Simulation summary

| Formula | System | Theory | Remark | Result |
|---|---|---|---|---|
| amorphous In-Ga-O with In:Ga = 1:1 | In atom (neighbours O at 2.12, 2.14, 2.22, 2.26, 2.29 and 2.40 Å; nearest metal In at 3.08 Å; 4.91 Å from the defect) at an O vacancy (charge +1; the missing O was bonded to 1 In and 2 Ga; nearest metals Ga at 1.7 Å, Ga at 1.8 Å, In at 2.5 Å, In at 3.5 Å and In at 3.8 Å) | HSE06 on r2SCAN geometries | a learned potential made the glass; this form is never the stable one in HSE06 | s-orbital spin population in the atom's PAW sphere 0.005 electrons; p-orbital spin population in the atom's PAW sphere 0.002 electrons; d spin density integrated over the atom's PAW sphere 0.001 electrons |
| In2O3 (amorphous) | O atom (neighbours In at 2.04 Å (which has 4 O), In at 2.22 Å (6 O), In at 2.29 Å (6 O), In at 2.42 Å (6 O); 3.42 Å from the defect) at an O vacancy (charge +1; the missing O was bonded to 4 In; nearest metals In at 2.0 Å, In at 2.2 Å, In at 2.3 Å, In at 2.7 Å and In at 3.4 Å) | LAK on r2SCAN geometries | a learned potential made the glass; it may ionize in a larger cell; this form is never the stable one in HSE06 | s-orbital spin population in the atom's PAW sphere 0.003 electrons; p-orbital spin population in the atom's PAW sphere 0.038 electrons |
| amorphous InGaZnO_x (In/Ga/Zn molar ratio 2/1/2) | Zn atom (neighbours O at 1.94, 1.94, 1.99 and 2.27 Å; H at 1.70 Å; nearest metal In at 3.02 Å; 1.7 Å from the defect) at interstitial H (charge 0; as H on metal; nearest metals Zn at 1.7 Å, Zn at 2.8 Å, Ga at 2.9 Å, In at 3.2 Å and In at 3.3 Å) | DFT-r2SCAN | a learned potential made the glass; the structure isn't a minimum in HSE06; this form is never the stable one in HSE06 | s-orbital spin population in the atom's PAW sphere -0.001 electrons; p-orbital spin population in the atom's PAW sphere 0.013 electrons; d spin density integrated over the atom's PAW sphere 0.085 electrons |
| amorphous Ga-Zn-O with Ga:Zn = 1:1 | Ga atom (neighbours O at 1.84, 1.85 and 1.87 Å; nearest metal Zn at 2.58 Å; 1.48 Å from the defect) with the most spin in its sphere at an O vacancy (charge +1; the missing O was bonded to 2 Ga and 1 Zn; nearest metals Ga at 1.5 Å, Ga at 2.0 Å, Zn at 2.1 Å, Ga at 3.3 Å and Ga at 3.4 Å) | DFT-r2SCAN | a learned potential made the glass; this form is never the stable one in HSE06 | s-orbital spin population in the atom's PAW sphere 0.073 electrons; p-orbital spin population in the atom's PAW sphere 0.111 electrons; d spin density integrated over the atom's PAW sphere 0.015 electrons |
| amorphous Ga-Zn-O with Ga:Zn = 5:1 | Ga atom (neighbours O at 1.80, 1.83 and 1.84 Å; nearest metal Ga at 2.59 Å; 1.89 Å from the defect) at an O vacancy holding one H (charge 0; as H on metal; the missing O was bonded to 3 Ga; nearest metals Ga at 1.9 Å, Ga at 1.9 Å, Ga at 2.0 Å, Ga at 3.6 Å and Zn at 3.7 Å) | DFT-r2SCAN | a learned potential made the glass; this form is never the stable one in HSE06 | s-orbital spin population in the atom's PAW sphere 0.061 electrons; p-orbital spin population in the atom's PAW sphere 0.075 electrons; d spin density integrated over the atom's PAW sphere 0.015 electrons |
| amorphous In-Ga-Zn oxide (In:Ga:Zn = 1:2:1) | Zn atom (neighbours O at 1.96, 1.98, 2.01 and 2.07 Å; nearest metal In at 2.89 Å; 4.21 Å from the defect) at an O vacancy (charge +1; the missing O was bonded to 3 Ga; nearest metals Ga at 1.8 Å, Ga at 1.9 Å, Ga at 2.1 Å, Zn at 2.7 Å and Ga at 3.6 Å) | DFT-r2SCAN | a learned potential made the glass; this form is never the stable one in HSE06 | s-orbital spin population in the atom's PAW sphere 0.003 electrons; p-orbital spin population in the atom's PAW sphere 0.003 electrons; d spin density integrated over the atom's PAW sphere 0.002 electrons |
| amorphous phase of InGaZnO4 (3 K/ps quench) | Zn atom (neighbours O at 1.84, 1.88 and 2.01 Å; nearest metal Ga at 3.13 Å; 2.01 Å from the defect) at an O vacancy (charge +1; the missing O was bonded to 1 In, 1 Ga and 1 Zn; nearest metals In at 2.0 Å, Zn at 2.0 Å, Ga at 2.6 Å, Ga at 3.2 Å and In at 3.8 Å) | DFT-r2SCAN | a learned potential made the glass; it may ionize in a larger cell; this form is never the stable one in HSE06 | s-orbital spin population in the atom's PAW sphere 0.009 electrons; p-orbital spin population in the atom's PAW sphere 0.011 electrons; d spin density integrated over the atom's PAW sphere 0.006 electrons |
| Ga2O3 (amorphous) | Ga atom (neighbours O at 1.86, 1.86 and 1.92 Å; nearest metal Ga at 2.76 Å; 2.95 Å from the defect) with the most spin in its sphere at an O vacancy holding one H (charge 0; as H on metal; the missing O was bonded to 3 Ga; nearest metals Ga at 1.9 Å, Ga at 2.0 Å, Ga at 3.0 Å, Ga at 3.0 Å and Ga at 3.0 Å) | DFT-r2SCAN | a learned potential made the glass; this form is never the stable one in HSE06 | s-orbital spin population in the atom's PAW sphere 0.170 electrons; p-orbital spin population in the atom's PAW sphere 0.115 electrons; d spin density integrated over the atom's PAW sphere 0.005 electrons |
| amorphous In-Ga-O with In:Ga = 3:1 | O atom (neighbours In at 2.09 Å (which has 4 O), In at 2.10 Å (5 O), In at 2.27 Å (6 O), In at 2.52 Å (6 O); 2.82 Å from the defect) at an O vacancy (charge +1; the missing O was bonded to 4 In; nearest metals In at 2.0 Å, In at 2.3 Å, In at 2.6 Å, In at 3.4 Å and In at 3.9 Å) | HSE06 on r2SCAN geometries | a learned potential made the glass; it may ionize in a larger cell; this form is never the stable one in HSE06 | s-orbital spin population in the atom's PAW sphere 0.006 electrons; p-orbital spin population in the atom's PAW sphere 0.040 electrons |
| amorphous In-Ga-O with In:Ga = 1:2 | H atom (neighbours Ga at 1.79 Å (which has 3 O), Ga at 2.16 Å (4 O); nearest O at 2.32 and 2.51 Å; H at 0.910 Å) at an O vacancy holding two H (charge +1; as H2; the missing O was bonded to 4 Ga; nearest metals Ga at 1.9 Å, Ga at 2.2 Å, Ga at 2.3 Å, Ga at 2.3 Å and Ga at 3.3 Å) | LAK on r2SCAN geometries | a learned potential made the glass; this form is never the stable one in HSE06 | s-orbital spin population in the atom's PAW sphere 0.030 electrons |
| amorphous InGaZnO_x (In/Ga/Zn molar ratio 4/2/3) | In atom (neighbours O at 2.12, 2.12, 2.15, 2.17 and 2.24 Å; nearest metal In at 2.98 Å; 2.57 Å from the defect) at an O vacancy (charge +1; the missing O was bonded to 3 In and 1 Zn; nearest metals Zn at 2.0 Å, In at 2.1 Å, In at 2.6 Å, In at 3.1 Å and Zn at 3.6 Å) | DFT-r2SCAN | a learned potential made the glass; it may ionize in a larger cell; this form is never the stable one in HSE06 | s-orbital spin population in the atom's PAW sphere 0.008 electrons; p-orbital spin population in the atom's PAW sphere 0.003 electrons; d spin density integrated over the atom's PAW sphere 0.001 electrons |
| amorphous InGaZnO_x (In/Ga/Zn molar ratio 3/2/1) | In atom (neighbours O at 2.07, 2.09, 2.12 and 2.40 Å; nearest metal Ga at 2.92 Å; 2.31 Å from the defect) with the most spin in its sphere at an O vacancy holding one H (charge 0; as H on metal; the missing O was bonded to 3 In; nearest metals In at 2.0 Å, In at 2.3 Å, In at 2.5 Å, In at 3.0 Å and In at 3.5 Å) | HSE06 on r2SCAN geometries | a learned potential made the glass; it may ionize in a larger cell; this form is never the stable one in HSE06 | s-orbital spin population in the atom's PAW sphere 0.092 electrons; p-orbital spin population in the atom's PAW sphere 0.054 electrons; d spin density integrated over the atom's PAW sphere 0.011 electrons |